Computed values

| compound | case | method | upward displacement of the Al atom at 81.27 fs [angstrom] | upward displacement of the Al atom at 98.91 fs [angstrom] | upward displacement of the Al atom at 121.01 fs [angstrom] |
|---|---|---|---|---|---|
| pristine aluminum (100) surface | recoil ejection of Al from the surface, kick 50° from the outward normal at a random open azimuth to the Al atom, which has 8 Al-Al bonds to the surface and is outermost, 1.27 nm² cell at 0 K, one trajectory after a recoil of 7.923 eV | r2SCAN molecular dynamics | 3.53 | 4.03 | 4.51 |